{"compound": "L10 NiPd", "space_group": "P4/mmm", "method": "LDA (VWN)", "remark": "doubtful: it includes the strain energy of another functional's geometry", "energy of mixing from Ni and Pd in the Fm-3m structure [meV/atom]": 49.30}